Simulation summary

With r2SCAN+U, we obtain for the (100) surface of K3Co2F7 (space group C2) (ending in F over K) a moment within spheres of topmost atoms (Co) of 2.61 μB. With r²SCAN, we obtain for the (100) surface plane of plutonium iridium silicide PuIr2Si2 (space group P4/nmm) (PuIr2Si2 termination above PuIr2Si2) a moment within spheres of topmost atoms (Pu) of 4.96 μB. With r²SCAN, we obtain for the (001) surface plane of iron cobalt germanide Fe3Co4Ge (space group P4/mmm) (half a layer of FeGe termination above 2 Co) a moment within spheres of topmost atoms (Fe) of 3.13 μB and a moment within spheres of topmost atoms (Co) of 1.86 μB. Calculations on the (10-11) surface plane of manganese(III) sulfide (space group R-3) (half a layer of S termination above half a layer of Mn, half a layer of S and S) with r²SCAN yield a moment within spheres of topmost atoms (Mn) of 3.47 μB. With r²SCAN, we obtain for the (010) surface plane of strontium osmium oxide Sr7Os4O19 (space group C2/m) (half a layer of O termination above Sr7Os4O7, 12 O and Sr7Os4O7) a moment within spheres of topmost atoms (Os) of 0.50 μB. Calculations on the (10-10) surface plane of iron tantalum sulfide FeTa3S6 (space group P6322) (half a layer of Ta2S4 termination above FeTa2S4) with r²SCAN yield a moment within spheres of topmost atoms (Fe) of 2.94 μB. Calculations on the (100) surface plane of HfV2Ga4 intermetallic (space group I4/mmm) (2 Ga termination above HfV2) with r²SCAN yield a moment within spheres of topmost atoms (V) of 1.64 μB. With r²SCAN, we obtain for the (111) surface of Zr2Co6B (space group Fm-3m) (ending in ZrCo3 over B) a moment within spheres of topmost atoms (Co) of 1.25 μB. Calculations on the (010) surface plane of barium gadolinium gold selenide BaGdAuSe3 (space group Cmcm) (half a layer of Ba termination above 2 Se) with r2SCAN+rVV10 yield a moment within spheres of topmost atoms (Gd) of 6.98 μB. Calculations on the (010) surface plane of barium neodymium nickel oxide BaNd2NiO5 (space group Immm) (2 O termination above BaNd2NiO) with r2SCAN+U (remark: 4f moments left out) yield a moment within spheres of topmost atoms (Ni) of 1.57 μB. Calculations on the (001) surface plane of Sr2Cu(PO4)2 (space group C2/m) (O termination above O and Sr) with r²SCAN yield a moment within spheres of topmost atoms (Cu) of 0.68 μB. Calculations on the (10-11) surface plane of strontium manganese nitride Sr3MnN3 (space group P63/m) (Sr termination above SrN) with r²SCAN yield a moment within spheres of topmost atoms (Mn) of 0.82 μB. Calculations on the (10-11) surface plane of 2H-cuprous chromite (half a layer of O termination above half a layer of CuO, half a layer of Cr, half a layer of CuO, half a layer of O and Cr) with r2SCAN+U yield a moment within spheres of topmost atoms (Cr) of 2.37 μB. With r²SCAN, we obtain for the (111) surface plane of Co2TaGa intermetallic (space group Fm-3m) (half a layer of Ga termination above Co) a moment within spheres of topmost atoms (Co) of 1.27 μB. With r²SCAN, we obtain for the (001) surface plane of B19 TiAu (Au termination above Ti) a moment within spheres of topmost atoms (Ti) of 1.43 μB. Calculations on the (10-10) surface plane of BiRuSbO6 (space group P-31c) (half a layer of Bi2O4 termination above RuSb) with r²SCAN yield a moment within spheres of topmost atoms (Ru) of 0.38 μB. With r2SCAN+U+rVV10, we obtain for the (010) surface plane of KMo2O2Cl7 (space group C2/c) (Cl (out of KCl3) termination above O2Cl2, 2 Mo, 2 Cl, KCl2 (out of KCl3) and KCl3) a moment within spheres of topmost atoms (Mo) of 0.40 μB. Calculations on the (010) surface plane of yttrium titanium silicide Y2Ti3Si4 (space group P21/c) (half a layer of Ti termination above Si) with r²SCAN yield a moment within spheres of topmost atoms (Ti) of 1.14 μB. Calculations on the (111) surface of Mn2GeO4 (space group Pbam) (ending in 2 O over MnO) with r2SCAN+U yield a moment within spheres of topmost atoms (Mn) of 4.00 μB. With r²SCAN, we obtain for the (100) surface plane of Sc5Ge2Te2 (space group Cmce) (Te termination above 2 Sc) a moment within spheres of topmost atoms (Sc) of 0.28 μB. With r2SCAN+U, we obtain for the (10-10) surface plane of zinc manganese tin fluoride ZnMnSnF6 (space group P-31c) (Zn (out of ZnMn) termination above half a layer of F, half a layer of F, Mn (out of ZnMn) and Sn2F4) a moment within spheres of topmost atoms (Mn) of 4.25 μB. With r²SCAN, we obtain for the (311) surface plane of rock-salt vanadium nitride (space group Fm-3m) (half a layer of V termination above N) a moment within spheres of topmost atoms (V) of 0.48 μB. With r²SCAN, we obtain for the (001) surface plane of γ-copper molybdate (space group P-1) (O termination above O, Cu, O, O, Mo, Cu, O, O, Mo, 2 O, O and O) a moment within spheres of topmost atoms (Cu) of 0.65 μB. With r²SCAN, we obtain for the (111) surface plane of double perovskite Ba2CaOsO6 (half a layer of Ca termination above Ba) a moment within spheres of topmost atoms (Os) of 0.77 μB. Calculations on the (112) surface of YCo2AsN (space group Cmcm) (ending in CoAs over YCo) with r²SCAN yield a moment within spheres of topmost atoms (Co) of 1.49 μB. With r2SCAN+U, we obtain for the (111) surface plane of cesium hexafluorocobaltate(IV) (space group Fm-3m) (Cs termination above 3 F) a moment within spheres of topmost atoms (Co) of 0.91 μB. Calculations on the (11-20) surface plane of europium perchlorate (space group P63/m) (O termination above 2 O, half a layer of Cl2O2, 2 O, Cl, 2 O and Cl) with r²SCAN yield a moment within spheres of topmost atoms (Eu) of 6.11 μB. Calculations on the (10-1) surface of MnGe2F6 (space group P21/c) (ending in F over F and F) with r2SCAN+U yield a moment within spheres of topmost atoms (Mn) of 4.18 μB. Calculations on the (110) surface plane of double perovskite LiBa2OsO6 (2 O termination above LiBa2OsO2) with r²SCAN yield a moment within spheres of topmost atoms (Os) of 0.23 μB. Calculations on the (10-11) surface of FeNi3 (space group P63/mmc) (ending in 2 Ni over FeNi) with r²SCAN yield a moment within spheres of topmost atoms (Ni) of 0.89 μB and a moment within spheres of topmost atoms (Fe) of 3.20 μB. With r2SCAN+U, we obtain for the (100) surface of Bi3FeO7 (space group P21) (ending in 2 Bi over O) a moment within spheres of topmost atoms (Fe) of 3.80 μB. Calculations on the (01-11) surface of FeAl2F9 (space group P-3m1) (ending in half a plane of F over FeAl2F6) with r2SCAN+U yield a moment within spheres of topmost atoms (Fe) of 3.89 μB.